Simulation summary

* NiFe3B4 (No. 8): GGA-PBE a-axis lattice constant 5.765 Å, unit-cell edge length b 5.972 Å, c-axis lattice parameter 3.965 Å, crystal density 7.031 g cm⁻³, mean NN distance 1.964 Å, lattice parameter β (conventional cell) 111.2 deg
* Nb3CS2 (No. 164), under 9 GPa pressure: GGA-PBEsol a-axis lattice constant 3.089 Å, c-axis lattice parameter 19.50 Å, crystal density 7.316 g cm⁻³, mean NN distance 2.355 Å, minimum first-shell distance around C 2.145 Å, d_max from C to its first coordination shell 2.204 Å
* MnCdSeTe (No. 166): DFT-LDA a-axis lattice constant 3.697 Å, c-axis lattice parameter 42.25 Å, crystal density 7.448 g cm⁻³, mean NN distance 2.654 Å
* NbTa3O10 (No. 8): GGA-PBEsol a-axis lattice constant 7.685 Å, unit-cell edge length b 7.724 Å, c-axis lattice parameter 6.790 Å, crystal density 6.839 g cm⁻³, mean NN distance 1.931 Å, lattice parameter β (conventional cell) 106.5 deg
* WC-type NbN (No. 187), under biaxial strain of -3% in the (0001) plane: r2SCAN meta-GGA a-axis lattice constant 2.864 Å, c-axis lattice parameter 2.909 Å, crystal density 8.589 g cm⁻³, mean NN distance 2.202 Å, minimum first-shell distance around N 2.202 Å, d_max from N to its first coordination shell 2.202 Å; vs measured: unstrained NbN (B1 (NaCl), Fm-3m): density 8.43 g/cm³; unstrained NbN (WC type, P-6m2): a = 2.95 Å (Nb-rich limit of homogeneity range)
* Ge2SiN4 (P21/m), +1.5% biaxial strain in the (001) plane: GGA-PBEsol a-axis lattice constant 7.997 Å, unit-cell edge length b 3.067 Å, c-axis lattice parameter 7.872 Å, crystal density 4.567 g cm⁻³, mean NN distance 1.786 Å, minimum first-shell distance around N 1.732 Å
* Pb3HfSn2O9 (P4/mmm), at 10 GPa: GGA-PBE a-axis lattice constant 4.065 Å, c-axis lattice parameter 12.12 Å, crystal density 9.795 g cm⁻³, mean NN distance 2.190 Å
* NiPdCoMn (No. 25): GGA-PBE a-axis lattice constant 2.683 Å, unit-cell edge length b 3.606 Å, c-axis lattice parameter 5.304 Å, crystal density 9.029 g cm⁻³, mean NN distance 2.499 Å
* Hf2ZrCr2N5 (R3m), +1% biaxial strain in the (0001) plane: GGA-PBEsol a-axis lattice constant 3.147 Å, c-axis lattice parameter 36.46 Å, crystal density 9.910 g cm⁻³, mean NN distance 2.159 Å, minimum first-shell distance around Zr 2.240 Å, d_max from Zr to its first coordination shell 2.279 Å
* CuSb4AlTe8 (No. 12), +2% strain applied along the [010] axis: rev-vdW-DF2 a-axis lattice constant 26.61 Å, unit-cell edge length b 4.324 Å, c-axis lattice parameter 7.275 Å, crystal density 6.366 g cm⁻³, mean NN distance 2.894 Å, minimum first-shell distance around Sb 2.913 Å
* BiAgRb2Cl6 (No. 123): GGA-PBE a-axis lattice constant 5.419 Å, c-axis lattice parameter 11.47 Å, crystal density 3.454 g cm⁻³, mean NN distance 2.843 Å, minimum first-shell distance around Cl 2.684 Å, d_max from Cl to its first coordination shell 2.710 Å
* AlSc3N4 (No. 166): GGA-PBE a-axis lattice constant 3.129 Å, c-axis lattice parameter 30.49 Å, crystal density 4.199 g cm⁻³, mean NN distance 2.196 Å